| compound | symmetry | system | theory | remark | result |
|---|---|---|---|---|---|
| Sr$_{2}$CuSi | R3m, #160 | - | PBEsol+D3(BJ) | - | mean density of states in a window of roughly ±0.4 eV centred on E$_{F}$ 0.685 states/eV per atom |
| Ti$_{5}$Te$_{4}$ | I4/m, #87 | - | TPSS | - | mean density of states in a window of roughly ±0.4 eV centred on E$_{F}$ 0.898 states/eV per atom |
| TaTi$_{3}$C$_{4}$ | Cmmm, #65 | Sc incorporated on the Ti sublattice (Sc$_{\mathrm{Ti}}$) (site 1 of 2), 1 in 12 | PBEsol | - | mean density of states in a window of roughly ±0.4 eV centred on E$_{F}$ 0.219 states/eV per atom |
| Ti$_{3}$NbC$_{2}$N$_{2}$ | R3m, #160 | P incorporated on the C sublattice (P$_{\mathrm{C}}$) (next to 6 Ti), 1 in 8 | r²SCAN+D3(BJ)-ATM+SOC | - | mean density of states in a window of roughly ±0.4 eV centred on E$_{F}$ 0.361 states/eV per atom |
| Mg$_{8}$LaZn$_{4}$ | I4/mmm, #139 | - | LDA | doubtful | mean density of states in a window of roughly ±0.4 eV centred on E$_{F}$ 0.333 states/eV per atom |
| V2MoAu | P4/mmm | Hg substituting for Au, 1 in 8 | r2SCAN | - | mean density of states in a window of roughly ±0.4 eV centred on E$_{F}$ 1.030 states/eV per atom |
| FeAl$_{6}$ | Cmcm, #63 | Pt incorporated on the Fe sublattice (Pt$_{\mathrm{Fe}}$), 1 in 4 | PBEsol | - | mean density of states in a window of roughly ±0.4 eV centred on E$_{F}$ 0.367 states/eV per atom |
| CaNiSi$_{2}$ | C2/c, #15 | - | r2SCAN | - | mean density of states in a window of roughly ±0.4 eV centred on E$_{F}$ 0.388 states/eV per atom |
| D8m Mo$_{5}$Si$_{3}$ | - | Al incorporated on the Si sublattice (Al$_{\mathrm{Si}}$) (next to 8 Mo and 2 Si), 1 in 18 | r²SCAN-L | - | mean density of states in a window of roughly ±0.4 eV centred on E$_{F}$ 0.645 states/eV per atom |
| TaPt$_{9}$Ga$_{2}$ | P4/mmm, #123 | Si incorporated on the Ga sublattice (Si$_{\mathrm{Ga}}$), 1 in 8 | SG4 | - | mean density of states in a window of roughly ±0.4 eV centred on E$_{F}$ 0.402 states/eV per atom |
| La$_{3}$PSe$_{2}$ | C2/m, #12 | - | PBEsol | - | mean density of states in a window of roughly ±0.4 eV centred on E$_{F}$ 0.461 states/eV per atom |
| Ti$_{2}$ZnN | P6$_{3}$/mmc, #194 | - | TM | - | mean density of states in a window of roughly ±0.4 eV centred on E$_{F}$ 0.526 states/eV per atom |
| A15 Nb$_{3}$In | - | Cr incorporated on the Nb sublattice (Cr$_{\mathrm{Nb}}$), 1 in 24 | r2SCAN | - | mean density of states in a window of roughly ±0.4 eV centred on E$_{F}$ 1.109 states/eV per atom; spin polarization near E$_{F}$ -3.18 %; maximum local spin moment 3.193 μB |
| Sc$_{4}$BiAs$_{2}$ | P2$_{1}$/m, #11 | neutral Bi vacancy (V$_{\mathrm{Bi}}$), 28-atom cell | PBEsol | - | mean density of states in a window of roughly ±0.4 eV centred on E$_{F}$ 0.743 states/eV per atom |
| CrCo2Ga | Fm-3m | Mo substituting for Cr, 1 in 8 | LDA | - | mean density of states in a window of roughly ±0.4 eV centred on E$_{F}$ 1.013 states/eV per atom; spin polarization near E$_{F}$ 66.02 %; total spin moment per cell 24.16 μB; maximum local spin moment 1.669 μB |
| CaNi$_{2}$Cu$_{4}$ | I4/mmm, #139 | Al incorporated on the Ni sublattice (Al$_{\mathrm{Ni}}$), 1 in 8 | r2SCAN | - | mean density of states in a window of roughly ±0.4 eV centred on E$_{F}$ 0.517 states/eV per atom |
| CoSe | P$\bar{3}$m1, #164 | - | rVV10 | - | mean density of states in a window of roughly ±0.4 eV centred on E$_{F}$ 1.065 states/eV per atom |
| BaPdNiGa | R3m, #160 | - | r2SCAN | - | mean density of states in a window of roughly ±0.4 eV centred on E$_{F}$ 0.519 states/eV per atom |
| Mg$_{2}$Au$_{9}$Zn | P4/mmm, #123 | Hg incorporated on the Au sublattice (Hg$_{\mathrm{Au}}$) (site 1 of 4), 1 in 18 | r2SCAN | doubtful | mean density of states in a window of roughly ±0.4 eV centred on E$_{F}$ 0.268 states/eV per atom |
| Ta$_{2}$SnSe$_{4}$ | Cm, #8 | neutral Se vacancy (V$_{\mathrm{Se}}$) (3-fold site), 35-atom cell | PBEsol | - | mean density of states in a window of roughly ±0.4 eV centred on E$_{F}$ 0.390 states/eV per atom |
| VWRh4 | P2/m | - | HISS+SOC | - | mean density of states in a window of roughly ±0.4 eV centred on E$_{F}$ 0.539 states/eV per atom |
| Y$_{2}$Ir$_{3}$Si$_{5}$ | C2/c, #15 | Pb incorporated on the Si sublattice (Pb$_{\mathrm{Si}}$) (site 1 of 3), 1 in 20 | optPBE-vdW | - | mean density of states in a window of roughly ±0.4 eV centred on E$_{F}$ 0.349 states/eV per atom |
| NiAs-type AlP | P63/mmc | Si substituting for P, 1 in 24 | r2SCAN | - | mean density of states in a window of roughly ±0.4 eV centred on E$_{F}$ 0.180 states/eV per atom |
| PoSe$_{3}$ | Im$\bar{3}$m, #229 | - | WC | - | mean density of states in a window of roughly ±0.4 eV centred on E$_{F}$ 0.617 states/eV per atom; ω$_{max}$(Γ) of the simulation cell 163.2 1/cm |